Calculated properties

crystal	symmetry	functional	remark	heat of formation [eV atom⁻¹]
Mg1 O8 Sn1 Sr1 Ti2	No. 8	HSE06	-	-2.7
Ca1 Ga2 O4	No. 227	BEEF-vdW	-	-2.2
Cd1 K1 Li1 Te2	No. 156	LDA	doubtful: it includes the strain energy of another functional's geometry	-0.8
Fe1 Ta2 V3	No. 166	PBEsol	-	-0.2
La1 Pd2 Si1	No. 166	TM	-	-0.8
Ca4 F3 H5	No. 215	MS2	-	-1.9
Sr2PdPtP2	Pc	MACE-MPA-0 (machine-learned potential)	-	-1.1
Zn3HgS4	Cmmm	PBEsol	-	-0.4
Pd1 Ru1 Zr4	No. 123	TM	doubtful: it includes the strain energy of another functional's geometry	-0.4
Li3Hg2In3Te8	P-4	SevenNet-l3i5 (machine-learned potential)	-	-0.5
As1 Nb2 P3 Ta2	No. 25	PBEsol	-	-1.0
Cu4 Rh1	No. 87	PBEsol	-	0.0